Relaxed structures from a DFT study of interstitial O near the interface of amorphous HfO2 on monolayer MoS2

They can include metastable forms and reference structures, such as a clean host or a free molecule. Learned potentials proposed many of the starting structures, and made any amorphous part.

A periodic cell (H8Hf46Mo16O97S32, charge -2), relaxed in r2SCAN+rVV10:
199
Lattice="12.6898 0 0 0 10.9897 0 0 0 19.6023" pbc="T T T"
S 1.301 1.299 1.541
S 4.455 1.303 1.546
S 7.63 1.305 1.517
S 10.825 1.312 1.55
S 9.241 4.041 1.524
S 12.416 4.041 1.535
S 6.037 4.053 1.526
S 1.31 6.793 1.534
S 7.628 6.8 1.514
S 10.827 6.789 1.499
S 2.896 9.554 1.539
S 9.234 9.573 1.545
S 12.423 9.55 1.505
S 2.874 4.044 1.566
S 4.443 6.808 1.567
S 6.043 9.55 1.561
Mo 2.876 0.387 3.111
Mo 6.052 0.39 3.099
Mo 9.22 0.403 3.088
Mo 12.403 0.373 3.088
Mo 1.295 3.124 3.117
Mo 4.469 3.133 3.106
Mo 7.637 3.142 3.07
Mo 10.823 3.146 3.1
Mo 2.881 5.878 3.116
Mo 6.052 5.885 3.086
Mo 9.225 5.886 3.058
Mo 12.407 5.881 3.081
Mo 1.304 8.627 3.081
Mo 4.469 8.634 3.118
Mo 7.636 8.626 3.08
Mo 10.837 8.622 3.055
S 7.633 1.321 4.646
S 6.067 4.058 4.642
S 9.22 4.069 4.633
S 7.649 6.799 4.632
S 10.802 6.795 4.609
S 9.24 9.523 4.598
S 12.408 9.522 4.624
S 1.268 1.279 4.653
S 4.47 1.299 4.666
S 10.801 1.303 4.65
S 2.893 4.043 4.675
S 12.401 4.069 4.659
S 1.293 6.801 4.658
S 4.479 6.795 4.67
S 2.874 9.537 4.662
S 6.069 9.545 4.668
H 8.911 10.123 6.699
O 2.47 1.927 7.006
H 9.034 3.389 7.15
H 11.06 7.469 7.152
O 12.005 7.535 7.334
O 11.918 10.659 7.28
O 12.105 2.524 7.358
O 9.147 10.784 7.356
O 1.66 4.739 7.505
H 6.35 5.428 7.506
O 4.416 9.714 7.497
Hf 10.736 1.172 7.567
O 6.723 6.322 7.609
O 3.681 6.673 7.748
O 5.358 3.878 7.768
O 1.878 9.733 7.76
O 8.958 2.783 7.907
Hf 3.129 0.394 8.063
O 5.141 1.102 8.233
Hf 1.162 2.815 8.249
O 10.957 4.989 8.22
Hf 3.663 4.783 8.306
Hf 0.081 5.798 8.425
Hf 12.655 9.26 8.441
O 7.466 9.032 8.514
Hf 3.233 8.342 8.649
Hf 6.589 2.577 8.698
O 1.25 7.517 8.928
Hf 5.813 10.234 8.929
O 7.463 0.7 9.263
O 1.367 1.029 9.264
Hf 7.171 7.116 9.32
O 10.472 0.679 9.449
O 2.964 3.152 9.384
O 9.078 6.407 9.447
O 10.666 8.853 9.403
Hf 9.038 10.066 9.409
O 7.491 4.345 9.564
Hf 9.63 4.391 9.568
O 5.274 8.073 9.635
O 0.558 4.261 9.702
O 3.698 10.307 9.774
O 3.918 5.251 10.263
O 12.134 6.524 10.279
O 0.53 9.699 10.348
O 11.147 3.118 10.455
O 5.916 2.554 10.582
O 2.946 7.974 10.724
O 8.435 8.531 10.841
Hf 10.227 7.311 10.916
O 5.983 10.567 10.938
O 8.593 2.662 11.036
O 6.516 6.223 11.143
Hf 1.24 0.613 11.22
Hf 0.885 7.786 11.153
O 3.275 1.339 11.331
Hf 10.347 1.562 11.316
O 10.341 5.277 11.345
Hf 4.538 6.883 11.294
O 8.905 10.94 11.319
Hf 3.297 3.314 11.372
Hf 7.173 1.103 11.507
Hf 12.329 4.573 11.5
Hf 6.918 4.192 11.586
Hf 4.108 10.345 11.808
O 1.284 2.689 11.922
O 1.307 5.706 11.938
O 11.658 8.192 12.105
O 12.085 0.773 12.205
O 5.03 4.139 12.414
O 2.143 10.255 12.408
O 5.116 8.622 12.467
Hf 8.287 9.321 12.75
O 9.284 7.413 12.992
O 1.533 7.976 13.036
O 6.965 2.453 13.103
O 8.259 4.729 13.07
O 4.7 0.519 13.243
O 3.79 6.513 13.198
O 9.877 1.751 13.315
O 7.306 10.947 13.305
O 12.177 3.757 13.428
O 2.793 3.978 13.534
O 9.999 9.872 13.487
Hf 1.761 6.14 13.933
O 12.251 6.342 13.889
Hf 11.064 7.997 14.05
Hf 11.223 0.384 14.143
Hf 1.22 2.749 14.076
O 6.04 5.997 14.249
Hf 8.615 3.073 14.318
Hf 5.05 7.808 14.302
Hf 1.649 9.52 14.334
Hf 4.628 4.508 14.424
Hf 8.068 6.334 14.417
O 7.197 8.36 14.382
O 1.661 0.635 14.549
Hf 6.029 0.929 14.548
O 12.291 9.618 14.553
O 3.584 9.153 14.856
O 4.877 2.565 15.152
Hf 11.582 4.878 15.232
O 10.015 6.265 15.188
O 12.45 1.845 15.347
O 0.959 4.592 15.29
O 1.421 7.59 15.397
O 10.218 3.337 15.544
O 7.865 4.59 15.549
O 3.375 5.768 15.503
O 7.633 1.882 15.634
O 5.763 10.334 15.747
O 10.219 0.581 15.814
O 9.928 8.789 15.898
O 2.314 2.658 16.055
O 5.244 7.833 16.36
O 7.858 6.994 16.502
Hf 1.323 0.798 16.643
O 5.324 4.568 16.636
O 12.024 6.563 16.571
Hf 7.109 8.951 16.613
O 1.681 9.761 16.612
Hf 3.921 9.563 16.839
Hf 11.275 2.154 17.05
Hf 4.271 2.519 17.086
Hf 10.199 7.193 17.139
O 11.907 4.126 17.199
Hf 0.875 7.792 17.238
O 8.101 10.592 17.226
O 3.38 0.593 17.258
Hf 1.298 4.036 17.265
Hf 7.214 5.133 17.345
O 12.122 0.201 17.395
Hf 3.835 6.05 17.425
Hf 10.301 10.253 17.359
Hf 7.789 1.627 17.585
O 3.081 7.988 17.82
O 5.824 1.621 17.939
O 1.687 5.977 17.852
O 11.626 8.583 17.933
O 0.64 2.259 17.997
O 3.291 4.04 18.067
O 9.797 1.349 18.224
O 7.823 3.515 18.226
O 9.213 5.715 18.24
O 5.685 9.431 18.183
O 8.97 8.559 18.279
O 5.702 6.2 18.535
H 9.594 4.911 18.611
H 5.892 10.297 18.566
H 5.851 7.077 18.911
H 8.845 8.415 19.222

A periodic cell (H8Hf46Mo16O97S32, charge +1, net moment 1 μB), relaxed in r2SCAN+rVV10:
199
Lattice="12.6898 0 0 0 10.9897 0 0 0 19.6023" pbc="T T T"
S 1.39 1.4 1.528
S 4.537 1.406 1.538
S 7.706 1.404 1.494
S 10.909 1.408 1.517
S 6.12 4.145 1.512
S 9.321 4.132 1.502
S 12.505 4.134 1.516
S 1.4 6.887 1.523
S 7.711 6.895 1.488
S 10.911 6.879 1.472
S 12.515 9.645 1.48
S 2.98 9.652 1.53
S 6.126 9.653 1.539
S 9.319 9.669 1.5
S 2.965 4.145 1.57
S 4.527 6.909 1.554
Mo 9.302 0.497 3.048
Mo 7.722 3.237 3.048
Mo 9.308 5.981 3.029
Mo 7.723 8.725 3.047
Mo 10.92 8.719 3.016
Mo 2.959 0.486 3.1
Mo 6.135 0.491 3.081
Mo 12.484 0.47 3.063
Mo 1.379 3.221 3.106
Mo 4.558 3.23 3.101
Mo 10.904 3.239 3.072
Mo 2.97 5.981 3.11
Mo 6.141 5.983 3.062
Mo 12.489 5.975 3.056
Mo 1.389 8.719 3.066
Mo 4.554 8.732 3.099
S 1.35 1.376 4.626
S 7.726 1.414 4.617
S 10.874 1.391 4.614
S 6.163 4.159 4.622
S 9.306 4.165 4.606
S 12.473 4.164 4.631
S 1.371 6.894 4.637
S 4.579 6.896 4.637
S 7.738 6.9 4.601
S 10.882 6.896 4.572
S 2.959 9.634 4.646
S 6.163 9.644 4.641
S 9.33 9.622 4.555
S 12.483 9.616 4.588
S 4.556 1.396 4.652
S 2.98 4.144 4.668
H 9.03 10.092 6.686
O 2.428 1.88 7.105
H 9.049 3.371 7.119
H 11.16 7.371 7.08
O 12.072 2.538 7.233
O 3.526 6.695 7.277
O 11.886 10.622 7.251
O 9.136 10.797 7.334
H 6.319 5.392 7.417
O 12.077 7.458 7.368
Hf 10.729 1.171 7.548
O 1.526 4.749 7.531
O 6.631 6.308 7.529
O 5.305 3.875 7.707
O 4.274 9.718 7.824
O 8.984 2.787 7.893
O 1.881 9.696 7.964
Hf 3.577 4.843 8.061
O 5.121 1.046 8.23
Hf 1.069 2.803 8.207
Hf 3.057 0.411 8.29
O 11.041 4.921 8.303
Hf 12.628 9.238 8.409
Hf 0.083 5.798 8.546
O 7.549 8.96 8.461
Hf 6.508 2.564 8.632
Hf 3.243 8.083 8.617
Hf 5.945 10.161 8.834
O 1.253 7.473 9.048
O 7.465 0.663 9.228
O 1.02 1.124 9.268
O 2.966 3.279 9.347
Hf 7.177 7.012 9.254
O 10.467 0.715 9.441
O 9.116 6.427 9.356
O 10.67 8.846 9.387
Hf 9.068 10.067 9.396
O 7.465 4.413 9.469
Hf 9.589 4.386 9.546
O 5.277 8.042 9.548
O 3.49 5.897 9.76
O 0.675 4.225 9.978
O 3.122 0.161 10.297
O 0.413 9.658 10.349
O 12.111 6.517 10.397
O 5.949 2.547 10.513
O 11.122 3.217 10.563
O 3.016 8.292 10.804
O 8.418 8.545 10.831
O 5.749 10.562 10.757
Hf 10.17 7.358 10.915
O 8.564 2.701 10.973
O 6.513 6.215 11.101
Hf 1.107 0.46 11.157
Hf 2.475 3.975 11.157
Hf 0.861 7.861 11.184
Hf 10.301 1.587 11.315
Hf 4.547 6.873 11.276
O 8.861 10.951 11.303
Hf 7.07 1.031 11.403
O 10.152 5.335 11.363
Hf 6.972 4.139 11.5
O 4.446 4.671 11.477
Hf 12.079 4.719 11.674
Hf 3.995 10.142 11.825
O 1.399 5.602 11.915
O 1.697 2.299 12.022
O 11.616 8.235 12.107
O 12.01 0.741 12.179
O 5.216 8.553 12.421
O 2.044 10.274 12.495
O 5.181 4.091 12.585
Hf 8.248 9.292 12.756
O 4.515 0.587 13.038
O 6.936 2.368 13.021
O 9.256 7.395 12.989
O 1.488 7.91 13.048
O 8.188 4.681 13.076
O 3.779 6.543 13.228
O 7.088 10.84 13.155
O 9.814 1.725 13.293
O 12.294 3.59 13.346
O 9.943 9.845 13.513
O 2.757 4.069 13.575
O 12.132 6.147 13.633
Hf 1.779 6.089 13.982
Hf 11.034 7.958 14.048
Hf 11.172 0.373 14.136
Hf 1.337 2.629 14.126
Hf 8.525 3.013 14.313
Hf 5.056 7.816 14.31
Hf 5.874 0.904 14.416
O 5.992 5.991 14.353
Hf 8.034 6.29 14.418
O 7.195 8.336 14.396
Hf 1.593 9.475 14.382
O 12.242 9.603 14.54
Hf 4.577 4.521 14.578
O 1.712 0.569 14.662
O 3.549 9.115 14.827
O 4.793 2.521 15.167
Hf 11.547 4.798 15.185
O 9.976 6.191 15.153
O 12.446 1.783 15.34
O 0.912 4.566 15.3
O 1.349 7.54 15.38
O 10.184 3.281 15.478
O 7.505 1.795 15.559
O 7.809 4.533 15.553
O 3.311 5.769 15.578
O 5.711 10.319 15.649
O 10.174 0.554 15.812
O 9.921 8.738 15.883
O 2.276 2.63 16.092
O 11.978 6.559 16.417
O 5.226 7.842 16.367
O 7.843 6.963 16.502
Hf 7.068 8.929 16.588
O 1.634 9.691 16.637
Hf 1.278 0.739 16.702
O 5.256 4.519 16.671
Hf 3.88 9.513 16.841
Hf 11.226 2.106 17.035
Hf 4.226 2.453 17.13
Hf 10.159 7.132 17.108
O 11.829 4.104 17.172
Hf 0.812 7.742 17.246
O 8.073 10.55 17.195
O 3.331 0.543 17.305
Hf 1.22 4.006 17.281
O 12.071 0.143 17.408
Hf 7.189 5.099 17.352
Hf 10.256 10.203 17.354
Hf 7.738 1.577 17.522
Hf 3.767 5.99 17.51
O 3.045 7.929 17.825
O 1.595 5.936 17.898
O 11.608 8.484 17.938
O 5.794 1.566 17.964
O 0.555 2.233 18.005
O 3.222 3.988 18.102
O 5.633 9.491 18.145
O 9.744 1.31 18.203
O 7.79 3.462 18.188
O 9.173 5.67 18.238
O 8.962 8.527 18.269
O 5.667 6.164 18.538
H 5.814 10.387 18.475
H 9.561 4.861 18.59
H 5.827 7.039 18.915
H 8.844 8.329 19.202

A periodic cell (H8Hf46Mo16O97S32, charge -1, net moment 1 μB), relaxed in r2SCAN+rVV10:
199
Lattice="12.6898 0 0 0 10.9897 0 0 0 19.6023" pbc="T T T"
S 1.288 1.295 1.537
S 4.443 1.299 1.54
S 7.619 1.3 1.512
S 10.813 1.308 1.548
S 6.025 4.047 1.521
S 9.229 4.036 1.521
S 12.403 4.037 1.531
S 1.296 6.789 1.53
S 7.617 6.795 1.509
S 10.815 6.785 1.496
S 2.883 9.549 1.533
S 12.411 9.547 1.503
S 9.222 9.569 1.542
S 2.862 4.039 1.56
S 4.43 6.804 1.562
S 6.031 9.544 1.552
Mo 2.864 0.382 3.104
Mo 6.04 0.384 3.093
Mo 9.207 0.399 3.086
Mo 12.392 0.369 3.087
Mo 1.283 3.121 3.112
Mo 4.457 3.128 3.101
Mo 7.625 3.136 3.065
Mo 10.811 3.142 3.097
Mo 2.868 5.873 3.11
Mo 6.04 5.88 3.081
Mo 9.213 5.882 3.054
Mo 12.395 5.877 3.078
Mo 1.292 8.622 3.078
Mo 4.457 8.63 3.111
Mo 7.622 8.621 3.074
Mo 10.824 8.618 3.051
S 1.258 1.277 4.649
S 7.619 1.315 4.642
S 10.79 1.3 4.649
S 6.055 4.053 4.636
S 9.206 4.065 4.628
S 7.636 6.795 4.625
S 10.789 6.791 4.606
S 9.226 9.517 4.593
S 12.396 9.517 4.62
S 4.458 1.294 4.659
S 2.88 4.04 4.67
S 12.39 4.064 4.656
S 1.282 6.795 4.653
S 4.466 6.79 4.663
S 2.863 9.533 4.655
S 6.057 9.539 4.66
H 8.918 10.12 6.687
O 2.453 1.947 7.052
H 9.024 3.387 7.114
H 11.12 7.422 7.11
O 12.052 7.508 7.343
O 11.932 10.662 7.305
O 9.154 10.78 7.346
O 12.12 2.521 7.422
Hf 10.737 1.176 7.548
H 6.319 5.456 7.456
O 4.414 9.69 7.486
O 1.678 4.704 7.57
O 6.706 6.341 7.574
O 5.34 3.883 7.767
O 3.697 6.644 7.793
O 1.875 9.711 7.771
O 8.956 2.798 7.886
Hf 3.132 0.379 8.028
O 5.146 1.1 8.195
O 10.986 4.989 8.213
Hf 1.16 2.792 8.327
Hf 3.653 4.761 8.339
Hf 12.65 9.238 8.431
Hf 0.106 5.781 8.453
O 7.47 9.036 8.492
Hf 6.601 2.596 8.658
Hf 3.248 8.334 8.658
Hf 5.827 10.241 8.886
O 1.286 7.491 8.978
O 7.459 0.711 9.238
O 1.43 1.012 9.327
Hf 7.175 7.113 9.283
O 10.451 0.71 9.436
O 9.093 6.439 9.399
O 10.665 8.873 9.392
Hf 9.034 10.081 9.394
O 2.996 3.112 9.476
O 7.503 4.382 9.522
Hf 9.629 4.418 9.533
O 5.276 8.08 9.636
O 3.687 10.326 9.746
O 0.569 4.258 9.778
O 3.875 5.257 10.313
O 12.115 6.534 10.281
O 0.507 9.673 10.35
O 5.943 2.597 10.537
O 11.136 3.161 10.481
O 2.991 8.062 10.78
O 8.426 8.546 10.828
Hf 10.207 7.348 10.902
O 5.981 10.548 10.897
O 8.575 2.687 11.013
O 6.526 6.223 11.116
Hf 1.137 0.519 11.241
Hf 0.892 7.764 11.164
O 3.642 1.333 11.328
Hf 10.311 1.592 11.298
O 10.286 5.315 11.334
Hf 4.568 6.881 11.306
O 8.883 10.957 11.308
Hf 3.35 3.384 11.43
Hf 7.146 1.106 11.46
Hf 12.256 4.649 11.521
Hf 6.945 4.199 11.558
Hf 4.115 10.211 11.732
O 1.308 5.723 11.931
O 1.478 2.479 12.024
O 11.653 8.199 12.095
O 12.031 0.739 12.164
O 5.058 4.165 12.427
O 2.164 10.314 12.416
O 5.199 8.609 12.475
Hf 8.251 9.324 12.738
O 9.268 7.423 12.982
O 1.536 8.003 13.035
O 6.943 2.441 13.068
O 8.25 4.725 13.068
O 4.577 0.54 13.168
O 3.79 6.542 13.194
O 9.855 1.762 13.297
O 7.211 10.932 13.251
O 12.229 3.731 13.38
O 2.798 4.029 13.539
O 9.96 9.876 13.483
O 12.227 6.318 13.835
Hf 1.757 6.151 13.934
Hf 11.05 8.002 14.039
Hf 11.181 0.39 14.14
Hf 1.256 2.724 14.096
Hf 8.583 3.07 14.311
O 6.039 6.014 14.255
Hf 5.049 7.816 14.325
Hf 8.068 6.34 14.417
O 7.201 8.37 14.398
Hf 1.637 9.528 14.356
Hf 5.976 0.945 14.499
Hf 4.632 4.537 14.451
O 12.274 9.636 14.52
O 1.678 0.623 14.588
O 3.574 9.15 14.854
O 4.836 2.564 15.129
Hf 11.578 4.87 15.209
O 10.011 6.259 15.173
O 12.437 1.835 15.325
O 0.955 4.606 15.289
O 1.385 7.597 15.388
O 10.205 3.335 15.508
O 7.845 4.585 15.54
O 3.381 5.814 15.504
O 7.571 1.86 15.593
O 5.744 10.35 15.694
O 10.187 0.587 15.805
O 9.94 8.785 15.886
O 2.297 2.661 16.062
O 5.25 7.853 16.372
O 12.013 6.559 16.544
O 7.859 6.996 16.498
O 5.308 4.563 16.619
Hf 7.098 8.956 16.603
O 1.663 9.754 16.618
Hf 1.306 0.793 16.661
Hf 3.908 9.568 16.845
Hf 11.255 2.151 17.035
Hf 4.255 2.518 17.084
Hf 10.192 7.187 17.131
O 11.883 4.125 17.176
Hf 0.854 7.788 17.241
O 8.091 10.593 17.202
O 3.362 0.594 17.265
Hf 1.272 4.04 17.266
Hf 7.211 5.133 17.343
O 12.1 0.196 17.38
Hf 3.816 6.048 17.44
Hf 10.284 10.248 17.354
Hf 7.768 1.62 17.556
O 3.07 7.984 17.812
O 5.81 1.619 17.93
O 1.668 5.976 17.854
O 11.62 8.57 17.93
O 0.608 2.263 17.991
O 3.275 4.04 18.059
O 9.777 1.35 18.204
O 7.815 3.505 18.198
O 9.2 5.708 18.229
O 5.666 9.492 18.157
O 8.966 8.566 18.264
O 5.69 6.178 18.525
H 5.859 10.371 18.52
H 9.582 4.914 18.62
H 5.849 7.023 18.963
H 8.848 8.45 19.212

A periodic cell (H8Hf46Mo16O97S32, charge -2), relaxed in r2SCAN+rVV10:
199
Lattice="12.6898 0 0 0 10.9897 0 0 0 19.6023" pbc="T T T"
S 7.632 1.34 1.532
S 6.038 4.087 1.543
S 9.239 4.068 1.531
S 12.417 4.072 1.539
S 1.316 6.826 1.541
S 7.624 6.835 1.521
S 10.827 6.823 1.499
S 2.901 9.59 1.55
S 12.428 9.586 1.51
S 1.305 1.334 1.551
S 4.457 1.341 1.56
S 10.826 1.343 1.556
S 2.879 4.078 1.581
S 4.447 6.841 1.583
S 6.045 9.583 1.57
S 9.233 9.611 1.556
Mo 2.879 0.422 3.123
Mo 6.053 0.425 3.111
Mo 9.224 0.438 3.103
Mo 12.408 0.408 3.099
Mo 1.297 3.16 3.126
Mo 4.469 3.168 3.124
Mo 7.639 3.175 3.085
Mo 10.826 3.177 3.107
Mo 2.882 5.909 3.13
Mo 6.055 5.919 3.103
Mo 9.226 5.92 3.058
Mo 12.408 5.915 3.082
Mo 1.308 8.66 3.088
Mo 4.471 8.669 3.13
Mo 7.637 8.661 3.092
Mo 10.839 8.656 3.057
S 9.225 4.107 4.636
S 7.659 6.834 4.636
S 10.801 6.827 4.606
S 9.247 9.555 4.608
S 12.411 9.552 4.625
S 1.274 1.317 4.668
S 4.47 1.335 4.681
S 10.81 1.334 4.662
S 7.636 1.354 4.661
S 2.887 4.075 4.693
S 6.069 4.092 4.661
S 12.402 4.107 4.663
S 1.291 6.832 4.664
S 4.478 6.828 4.684
S 2.874 9.574 4.674
S 6.071 9.581 4.68
H 9.036 10.179 6.699
H 9.47 3.355 7.033
H 11.121 7.374 7.069
O 2.444 1.902 7.154
O 12.18 2.53 7.267
O 12.052 7.471 7.304
O 11.928 10.56 7.256
H 6.191 5.486 7.394
O 9.189 10.854 7.368
O 6.709 6.306 7.46
Hf 10.845 1.154 7.615
O 1.726 4.702 7.664
O 9.305 2.762 7.785
O 5.202 3.868 7.834
O 4.297 9.71 7.776
O 3.776 6.543 7.911
O 1.867 9.691 7.912
O 10.993 4.987 8.097
Hf 3.028 0.398 8.25
O 5.061 1.034 8.251
Hf 1.1 2.789 8.348
Hf 0.095 5.758 8.438
O 7.543 9.053 8.359
Hf 12.63 9.173 8.432
Hf 3.597 4.696 8.62
Hf 6.431 2.556 8.669
Hf 3.231 8.187 8.715
Hf 5.921 10.182 8.842
O 1.272 7.421 8.925
O 7.422 0.733 9.237
Hf 7.201 7.113 9.151
O 0.954 1.034 9.276
O 9.069 6.38 9.336
O 7.594 4.109 9.355
Hf 9.658 4.365 9.406
O 10.646 8.832 9.367
Hf 9.067 10.069 9.397
O 10.488 0.634 9.493
O 3.008 2.947 9.653
O 5.364 8.168 9.672
O 0.509 4.226 9.793
O 12.08 6.52 10.234
O 3.074 10.973 10.233
O 11.058 3.123 10.438
O 0.478 9.54 10.369
O 5.756 2.629 10.582
O 3.872 5.153 10.596
O 6.436 5.955 10.656
O 3.013 7.858 10.702
O 8.396 8.507 10.743
O 5.708 10.621 10.751
Hf 10.182 7.312 10.89
O 8.491 2.619 11.065
Hf 1.032 0.375 11.16
Hf 0.933 7.653 11.174
Hf 10.239 1.573 11.319
O 10.226 5.277 11.285
O 8.768 10.923 11.319
Hf 4.782 6.97 11.449
Hf 7.027 1.047 11.45
Hf 7.019 4.171 11.496
Hf 12.197 4.64 11.517
Hf 3.669 3.245 11.588
O 1.248 5.698 11.937
Hf 4.001 10.552 11.933
O 1.928 2.086 12.094
O 11.644 8.137 12.077
O 11.975 0.708 12.161
O 4.641 8.828 12.521
O 2.08 10.309 12.522
O 5.295 4.235 12.608
O 4.613 1.288 12.727
O 6.597 7.435 12.718
Hf 8.084 9.175 12.712
O 9.286 7.397 12.937
O 1.585 7.939 13.032
O 7.042 2.342 13.079
O 8.187 4.752 13.053
O 6.848 10.749 13.092
O 12.382 3.556 13.201
O 9.837 1.751 13.31
O 3.916 6.494 13.348
O 2.868 4.003 13.486
O 9.847 9.824 13.478
O 12.176 6.244 13.781
Hf 1.795 6.094 13.922
Hf 11.009 7.978 14.011
Hf 11.102 0.307 14.114
Hf 1.355 2.597 14.06
Hf 8.578 3.096 14.302
Hf 5.217 7.97 14.3
Hf 5.956 1.055 14.448
Hf 7.962 6.394 14.358
Hf 1.64 9.455 14.393
O 12.267 9.61 14.464
Hf 4.657 4.614 14.564
O 1.801 0.553 14.684
O 7.347 8.58 14.668
O 5.988 6.096 14.785
O 3.585 9.183 14.907
O 9.948 6.285 15.141
O 4.807 2.563 15.174
O 0.913 4.539 15.216
Hf 11.562 4.891 15.204
O 12.467 1.738 15.277
O 10.236 3.332 15.438
O 1.365 7.527 15.387
O 7.851 4.59 15.524
O 7.544 1.85 15.56
O 3.241 5.646 15.641
O 5.71 10.502 15.676
O 10.178 0.578 15.819
O 10.021 8.81 15.916
O 2.304 2.636 16.055
O 5.269 7.997 16.399
O 11.971 6.531 16.51
O 7.894 7.035 16.575
Hf 1.303 0.747 16.685
Hf 7.095 9 16.686
O 1.62 9.693 16.665
O 5.256 4.471 16.75
Hf 3.882 9.546 16.889
Hf 11.264 2.13 16.984
Hf 4.234 2.483 17.139
O 11.868 4.111 17.146
Hf 10.15 7.171 17.12
Hf 1.249 4.014 17.213
Hf 7.176 5.174 17.302
Hf 0.827 7.741 17.253
O 8.116 10.632 17.285
O 12.084 0.174 17.418
O 3.315 0.577 17.358
Hf 10.29 10.232 17.371
Hf 7.763 1.655 17.548
Hf 3.737 5.955 17.529
O 3.048 7.916 17.834
O 1.593 5.923 17.92
O 5.813 1.612 17.993
O 0.583 2.256 17.962
O 11.637 8.507 17.972
O 3.198 3.967 18.138
O 9.774 1.457 18.188
O 7.769 3.544 18.176
O 9.191 5.691 18.245
O 5.605 9.657 18.195
O 8.993 8.581 18.304
O 5.652 6.215 18.518
H 5.747 10.587 18.452
H 9.543 4.864 18.594
H 5.787 7.085 18.911
H 8.915 8.427 19.249
